Calculated properties

Al10Fe2La [Cmcm] | DFT (r2SCAN) | mean atoms-in-molecules (AIM) charge on La 1.22 e | mean atoms-in-molecules (AIM) charge on Fe -2.73 e | mean atoms-in-molecules (AIM) charge on Al 0.42 e
PbNa8O6 [R-3] | DFT (r2SCAN) | mean atoms-in-molecules (AIM) charge on Na 0.83 e | mean atoms-in-molecules (AIM) charge on Pb 1.92 e | mean atoms-in-molecules (AIM) charge on O -1.43 e
SrSc2Se4 [P2/m] | r²SCAN+rVV10 | mean atoms-in-molecules (AIM) charge on Sr 1.51 e | mean atoms-in-molecules (AIM) charge on Sc 1.81 e | mean atoms-in-molecules (AIM) charge on Se -1.28 e
Fe(SO4)F [P-1] | r²SCAN+U | mean atoms-in-molecules (AIM) charge on Fe 2.12 e | mean atoms-in-molecules (AIM) charge on S 4.13 e | mean atoms-in-molecules (AIM) charge on O -1.38 e | mean atoms-in-molecules (AIM) charge on F -0.72 e